Simulation summary

crystal & symmetry & case & theory & energy relative to the unstrained cell [meV/atom] & mean in-plane stress, positive in tension [GPa] \\
\hline
InAlP2 & I-42d & -3% biaxial strain in the (001) plane & rVV10 & 14.52 & -3.400 \\